DFT results

Formula, Symmetry, Method, Remark, Result
Mn8Ir9Au5Al4, No. 38, r2SCAN meta-GGA, -, largest atomic moment 4.10 μB; magnetisation 0.00 T; size of the spin polarisation at Fermi level 4 %; lead of parallel spins over the best other order -51 meV per magnetic atom
MnIrP, No. 62, r2SCAN meta-GGA, -, largest atomic moment 3.66 μB; magnetisation 1.01 T; size of the spin polarisation at Fermi level 2 %; lead of parallel spins over the best other order 51 meV per magnetic atom
VP2O7, C2/c, r2SCAN+U, the magnetic order is undecided, largest atomic moment 0.72 μB; magnetisation 0.00 T; lead of parallel spins over the best other order 0.0 meV per magnetic atom
Sr(VO)2(AsO4)2, No. 19, r2SCAN+U, the magnetic order is undecided, largest atomic moment 0.76 μB; magnetisation 0.00 T; lead of parallel spins over the best other order 0.0 meV per magnetic atom
Mg8V15AsO31N, No. 1, r2SCAN+U, the magnetic order is undecided, largest atomic moment 1.93 μB; magnetisation 0.00 T; lead of parallel spins over the best other order -26 meV per magnetic atom
Al3V3O8, No. 166, r2SCAN meta-GGA, -, largest atomic moment 1.95 μB; lead of parallel spins over the best other order -198.7 meV per magnetic atom
LiSr6La2V3O16, P-1, r2SCAN+U, the magnetic order is undecided, largest atomic moment 0.74 μB; magnetisation 0.00 T; lead of parallel spins over the best other order 0.0 meV per magnetic atom
RaHf3V8O24, P-1, r2SCAN+U, the magnetic order is undecided, largest atomic moment 0.72 μB; magnetisation 0.05 T; lead of parallel spins over the best other order 0.0 meV per magnetic atom
Co8Ir, No. 139, r2SCAN meta-GGA, -, largest atomic moment 2.01 μB; magnetisation 1.83 T; size of the spin polarisation at Fermi level 58 %; lead of parallel spins over the best other order 215 meV per magnetic atom
Ti5Fe2Ru8Sn2Si3, No. 139, r2SCAN+rVV10, -, largest atomic moment 1.08 μB; magnetisation 0.00 T; size of the spin polarisation at Fermi level 0.00 %; lead of parallel spins over the best other order -103 meV per magnetic atom
Ni16Si7PoO32, No. 215, r2SCAN+U, -, largest atomic moment 1.71 μB; magnetisation 0.00 T; lead of parallel spins over the best other order -2.7 meV per magnetic atom
ordered Ta5Te2.5Se6.5, No. 36, r2SCAN+rVV10, -, largest atomic moment 0.75 μB; magnetisation 0.04 T; size of the spin polarisation at Fermi level 28 %; lead of parallel spins over the best other order 5 meV per magnetic atom